Computed values

Within transition-state theory on r2SCAN+rVV10 (no better than guessing on published processes), the initial uptake of bis(tert-butylimido)bis(dimethylamido)molybdenum after the inhibitor trimethoxy(propyl)silane (100 Pa; a full layer wherever it stays) on bare TiN(100) vs. a-SiO2, σ(OH) = 4.1 nm⁻² (precursor pressure at the surface 10 Pa) (remark: this method missed its lab check on sticking probabilities; first steps on ideal surfaces, not a film's selectivity; one patch of a glass that a learned potential made; the slab has a lower form; this approach missed its lab check on selectivity; uptake on SiO2 may be too high; uptake on TiN(100) may be too high) is found to have a decades of uptake selectivity, TiN(100) over SiO2, at 250 °C of 0.0 and a decades of uptake selectivity, TiN(100) over SiO2, at 350 °C of 0.0.